{"compound": "Cu2 Ge1 Zr1", "space_group": "No. 225", "method": "WC", "remark": "without LO-TO splitting", "highest optical phonon frequency at Γ [cm⁻¹]": 206}
{"compound": "As3 Ga4 In1 P2", "space_group": "No. 160", "system": "at 3 GPa", "method": "DFT (r2SCAN)", "remark": "without LO-TO splitting", "highest optical phonon frequency at Γ [cm⁻¹]": 391}